| compound | symmetry | system | theory | result |
|---|---|---|---|---|
| NaAgClBr | R3m | (0001) biaxial strain, ε = -0.75% | PBEsol | strain energy 0.408 meV/atom; average in-plane stress (tensile positive) -0.326 GPa |
| W₂Ag | Fmmm | uniaxially strained by -0.75% along [100] | PET-OMAD-S (machine-learned potential) | strain energy 0.517 meV/atom; axial stress under uniaxial loading (tensile positive) -1.382 GPa |
| FeCo2Si | Fm-3m | -1% biaxial strain in the (001) plane | MACE-MPA-0 (machine-learned potential) | strain energy 0.972 meV/atom; average in-plane stress (tensile positive) -1.317 GPa |
| MgZnSn₂O₆ | R3 | (0001) biaxial strain, ε = -2.4% | PBEsol | strain energy 15.82 meV/atom; average in-plane stress (tensile positive) -9.054 GPa |
| In₂Ga₄As₅Sb | P3m1 | uniaxial [112̄0] strain of +2%, laterally clamped | PBE | strain energy 3.129 meV/atom; axial stress under uniaxial loading (tensile positive) 1.783 GPa |
| GeSc2Se4 | - | sheet, -0.75% biaxial strain in its plane | rev-vdW-DF2 | strain energy 1.023 meV/atom; mean in-plane 2D stress (positive = tensile) -1.124 N/m |
| Pd₂Ag₇Cu₃Sn₄ | Pm | uniaxially strained by -2.4% along [001] | PET-OMat-S (machine-learned potential) | strain energy 1.703 meV/atom; axial stress under uniaxial loading (tensile positive) -1.280 GPa |
| rutile TiO2 | P42/mnm | -0.5% biaxial strain in the (001) plane | revPBE | strain energy 0.534 meV/atom; average in-plane stress (tensile positive) -1.589 GPa |
| PtCoOSe | R3m | +1.6% biaxial strain in the (0001) plane | PET-OMat-S (machine-learned potential) | strain energy 3.952 meV/atom; average in-plane stress (tensile positive) 2.678 GPa |
| RbKLa₂Te₄ | C2/m | uniaxially strained by +1% along [001] | MACE-MPA-0 (machine-learned potential) | strain energy 0.562 meV/atom; axial stress under uniaxial loading (tensile positive) 0.443 GPa |
| B1 silicon carbide | - | uniaxial [111] strain of +3.6%, laterally clamped | PET-OMat-S (machine-learned potential) | strain energy 23.71 meV/atom; axial stress under uniaxial loading (tensile positive) 23.06 GPa |
| BaCaTi₂O₆ | P4/mmm | under biaxial strain of +4.5% in the (001) plane, other dimensions fixed | rigid-ion Morse (force field) | strain energy 50.37 meV/atom; average in-plane stress (tensile positive) 13.10 GPa |
| SnPbSi₂Ge₄ | I4̄ | (001) biaxial strain, ε = +1% | LDA | strain energy 1.782 meV/atom; average in-plane stress (tensile positive) 1.173 GPa |
| ordered Sc₀.₈₇₅In₀.₁₂₅N | R3̄m | shear strain of +2.25% between the [0001] and [11̄00] directions | PET-OMat-S (machine-learned potential) | strain energy 2.119 meV/atom; shear component of the stress tensor 2.612 GPa |
| Si6Ge3CSn2 | Cm | -1.5% biaxial strain in the (001) plane | PET-MAD-S 1.6 (machine-learned potential) | strain energy 4.840 meV/atom; average in-plane stress (tensile positive) -2.451 GPa |
| AgCuBr2 | R3m | +1.5% uniaxial strain along [0001] | GFN1-xTB (tight binding) | strain energy 0.678 meV/atom; axial stress under uniaxial loading (tensile positive) 0.536 GPa |